Task: estimate the r²SCAN result for copper disulphide (CuS₂) in Pnnm (r2SCAN structure, axes c < a < b).
Answer: areal ballistic conductance for transport normal to the (111) plane 0.617 ×10¹⁵ S/m²

Q: What does HSE06 on r2SCAN geometries give for an O atom (bonded to 2 Ga and 1 Zn; 3.75 Å from the defect) at an O vacancy holding one H (charge +1; as H on metal; the missing O was bonded to 3 Ga; nearest metals Ga at 1.7 Å, Ga at 1.8 Å, Ga at 2.2 Å, Ga at 3.5 Å and Ga at 3.5 Å) in amorphous Ga-Zn oxide (Ga:Zn = 5:1) (remark: such values missed their lab check; a learned potential made the glass)?
A: The ¹⁷O C_Q is 5.39 MHz.

Task: estimate the PBEsol on HSE06 geometries result for Fe on the Ga site paired with a N vacancy defect (FeGa–VN) in gallium mononitride (GaN) (charge +1, spin 5/2, about Cs symmetry, nucleus: Ga with 4 N at 1.94 to 1.95 Å, 3.19 Å from the atom with the most spin, mean of 2 alike) (remark: the isotropic part lacks core polarization).
Answer: ⁶⁹Ga isotropic hyperfine coupling 11.8 MHz and anisotropic part (A∥ − a_iso)/2 of the ⁶⁹Ga hyperfine interaction 1.59 MHz

Q: What does r2SCAN+rVV10 give for polar orthorhombic (Pca21) HfO2 with Sr on 6.25% of the cation sites and compensating vacancies on 3.12% of the O sites ((111) film at +2% biaxial strain, one quasi-random Hf30Sr2O62 cell) (remark: not checked against measurements; the polar phase is strongly distorted)?
A: The εr^S (static, mean) is 26.3, the out-of-plane static relative permittivity of the film, strain-clamped is 26.1, the mean high-frequency relative permittivity is 4.60, the static dielectric tensor component ε11 at fixed strain, with 1 along the long axis a is 21.2, the static dielectric constant along b at fixed strain is 25.6 and the low-frequency dielectric constant along [001], the polar axis, at constant strain is 32.2.

Task: estimate the r²SCAN result for Ge:ZrO₂, tetragonal P42/nmc, 12.5% cation-site substitution, dopants ordered into adjacent cation planes in turn perpendicular to the polar-phase c axis (stress-free, Zr28Ge4O64 cell) (remark: not checked against measurements; the tetragonal cell is distorted, and is tetragonal only on average).
Answer: mean high-frequency relative permittivity 4.94

Task: estimate the ωB97M-V/SMD//B3LYP-D4 result for the aqueous cleavage of the Si-O bond of Si(NH2)(OH)2-OSiH3 (a cluster model of silicon oxynitride) by water (helped by H3PO4) (3 further explicit waters, etchant at 1 mol/L, associative path) (remark: this method missed its lab check).
Answer: electronic energy ΔE of the prereaction complex referenced to the free reactants -70.3 kJ mol⁻¹, Eel(TS1, Si-O formation) − Eel(separated reactants) -66.9 kJ mol⁻¹, first-intermediate (adduct) electronic energy relative to the free reactants -77.6 kJ mol⁻¹, relative electronic energy of TS2 (H transfer, separated reactants as zero) -68.2 kJ mol⁻¹, electronic energy of the second reaction intermediate (adduct) measured from the reactants at infinite separation -80.9 kJ mol⁻¹ and ΔE(TS3, H transfer) relative to isolated reactants -58.9 kJ mol⁻¹

Task: estimate the LAK on r2SCAN geometries result for a Zn atom (bonded to 4 O at 1.94 to 2.08 Å) (the lower in coupling of 2 such) in amorphous In-Zn mixed oxide with a molar In-to-Zn ratio of 1:3 (defect-free, quenched sample 4) (remark: such values missed their lab check; a learned potential made the glass).
Answer: ⁶⁷Zn quadrupolar coupling constant C_Q 20.2 MHz

Task: estimate the r2SCAN + T-matrix and Boltzmann transport result for Cd on the Si site (CdSi) in 4H-carborundum in P6₃mc (4H polytype, hexagonal (h) Si site, charge -2, no free-carrier scattering, 1e20 defects/cm³, averaged over directions) (remark: this method missed its lab check on dopants that give free carriers; the defect's scattering is probably a little low).
Answer: lattice thermal conductivity at room temperature with defect scattering from force-constant changes only 279 W/m·K

Q: What does PBEsol (partly with r2SCAN force constants) + T-matrix and Boltzmann transport give for Be on B's site in cubic BAs in F-43m (charge -1, no free-carrier scattering, 1e20 defects/cm³) (remark: the same calculation in r2SCAN missed its lab check on dopants that give free carriers)?
A: The mode-averaged phonon-defect scattering rate at ν = 1.5 THz is 0.072 ns⁻¹, the mode-averaged phonon-defect scattering rate at ν = 2 THz is 0.24 ns⁻¹, the mode-averaged phonon-defect scattering rate at ν = 3 THz is 1.7 ns⁻¹, the mode-averaged phonon-defect scattering rate at ν = 4 THz is 16 ns⁻¹, the mode-averaged phonon-defect scattering rate at ν = 6 THz is 25 ns⁻¹ and the mode-averaged phonon-defect scattering rate at ν = 8 THz is 23 ns⁻¹.

Task: estimate the r2SCAN+rVV10 result for Cl-exchanged Si(110):H (one H per top Si atom) with 2.4 H per nm² converted to Cl (1.25 nm² cell) (remark: from a provisional projection).
Answer: bond-averaged Cl-Si ICOHP for added Cl atoms with Si coordination number 1 -6.74 eV and ⟨ICOBI⟩(Cl–Si), added Cl, CN_Si = 1 0.85

Task: estimate the r²SCAN result for Sb on the P site (SbP) in gallium monophosphide (GaP) (neutral).
Answer: direction-independent on-site spring constant k of antimony 13.0 eV/Å²

Task: estimate the binary-encounter-Bethe (BEB) theory on Hartree-Fock orbitals with an ωB97M-V threshold result for gaseous iPrNH2 (name: isopropylamine) (remark: not checked against measurements).
Answer: total electron-impact ionization cross section Q_ion(10 eV) 0.0771 Å², total electron-impact ionization cross section Q_ion(12 eV) 0.344 Å², total electron-impact ionization cross section Q_ion(15 eV) 1.10 Å², total electron-impact ionization cross section Q_ion(20 eV) 3.35 Å², total electron-impact ionization cross section Q_ion(30 eV) 6.90 Å² and total electron-impact ionization cross section Q_ion(50 eV) 9.99 Å²